[RPBE//r2SCAN+rVV10] clean AlN(000-1)-2×2 with Al adatoms, reaction SiH4(g) → SiH3* + H* (dissociative adsorption; SiH3 goes to the Al adatom and H to the N rest atom) at an adatom and the nearest rest atom (bare Al and bare N), 1.00 nm² cell (remark: r2SCAN+rVV10 missed its lab check on barriers; a lower path may exist): activation barrier (from the adsorbed state) = 0.15 eV, transition-state energy (relative to the separated reactants) = -0.02 eV, reverse barrier = 2.30 eV
[RPBE//r2SCAN+rVV10] (2×1)-reconstructed Ge(100) carrying one Cl on every dimer atom, etch step (*Ge)2(*GeCl)GeCl + Cl2(g) → (*Ge)2GeCl2 + *GeCl2 (Cl2 breaking the Ge-Ge dimer bond), cell area 1.28 nm² (remark: r2SCAN+rVV10 missed its lab check on barriers; a lower path may exist; its electronic state is in doubt): activation barrier (from the adsorbed state) = 1.60 eV, transition-state energy (relative to the separated reactants) = 1.73 eV, reverse barrier = 1.88 eV, overall barrier (largest rise from any state to a later one) = 1.73 eV
[HSE06-D3(BJ)//r2SCAN+rVV10] H-covered 4H-SiC(000-1) with bilayer steps, reaction SiCl2(g) + H* → SiHCl2* (insertion in a surface bond) at a surface Si atom at a step's edge, 2.62 nm² cell (remark: not checked against measurements): activation barrier (from the adsorbed state) = 0.95 eV, transition-state energy (relative to the separated reactants) = 0.00 eV, reverse barrier = 1.89 eV
[HSE06-D3(BJ)//r2SCAN+rVV10] amorphous Si₂N₂O surface with 1.7 NH₂/nm², 3.4 OH/nm² and 3.4 NH/nm², etch step (*NH)2(*O)SiF + HF(g) → (*NH)(*O)SiF2 + *NH2 (HF breaking the Si-N back bond), starting coordination of the Si site: 1 F at 1.59 Å + 1 O at 1.64 Å + 2 N at 1.69, 1.71 Å, scissile bond 1.71 Å, A_cell = 1.18 nm² (remark: r2SCAN+rVV10 missed its lab check on barriers; its edge-sharing tetrahedra may be unusually reactive; one patch of a glass that a learned potential made; one site of one small amorphous model; the surface is metastable, as it has a lower form): activation barrier (from the adsorbed state) = 1.01 eV, transition-state energy (relative to the separated reactants) = 0.41 eV, reverse barrier = 1.53 eV